Calculated properties

Ba8ZrTi7O24 in I4mm, (110) surface, ending in half a plane of O over Ba4Ti4O4, from the bulk band edges by r2SCAN meta-GGA → electron affinity 3.0 eV
RuPSe in P21/c, monoclinic, O on the Se site by HSE06 hybrid DFT (remark: further charges may be stable) → transition level above valence band (+2/0) 0.20 eV, transition level below conduction band (+2/0) 0.62 eV, transition level above valence band (0/-1) 0.35 eV, transition level below conduction band (0/-1) 0.47 eV, transition level above valence band (-1/-2) 0.62 eV, transition level below conduction band (-1/-2) 0.20 eV
YNiGa4 in Cmcm, neutral Y vacancy, Y-rich by r2SCAN meta-GGA → defect formation energy 3.0 eV
Hf4CN3 in Pm-3m, cubic, (110) surface plane, a half-occupied layer of Hf2N2 termination above Hf2CN by r2SCAN meta-GGA → tensile surface stress averaged over directions 2.5 N/m
Ag2SiS3 in P21/c, monoclinic, (001) surface plane, a half-occupied layer of Ag termination above 2 S, Ag, S, 2 Si, S, Ag, 2 S and 2 Ag, from the bulk band edges by HSE06 hybrid DFT → electron affinity 3.6 eV
delta′-SrSiO3 in P21/c, monoclinic, hole trapped by its own lattice distortion by r2SCAN meta-GGA → trapping energy 1.01 eV, level above valence band 2.61 eV, distortion energy 1.60 eV
LiMg2Tl in Fm-3m, cubic, (111) surface plane, a half-occupied layer of Li termination above Mg by r2SCAN meta-GGA → outer atoms move out from slab middle (Li) -0.19 Å
SmPdGa in Pnma, orthorhombic, (001) surface plane, Sm termination above Pd by r2SCAN meta-GGA → tensile surface stress averaged over directions 1.6 N/m
CsRb2SiF7 in P4/mbm, tetragonal, (100) surface plane, Rb termination above F, from the bulk band edges by HSE06 hybrid DFT → electron affinity -0.8 eV
BaPuO3 in Pnma, orthorhombic, (001) surface plane, 2 O termination above O, from the bulk band edges by r2SCAN meta-GGA → electron affinity 3.0 eV
ScIn(BO3)2 in R-3, rhombohedral, In-site vacancy, in the growth that favours it most by r²SCAN with HSE06 band edges (remark: further charges may be stable) → formation energy with Fermi level in mid gap 2.90 eV
SnC2O4 in C2/c, (20-3) surface, ending in O over C, from the bulk band edges by HSE06 hybrid DFT → electron affinity 3.4 eV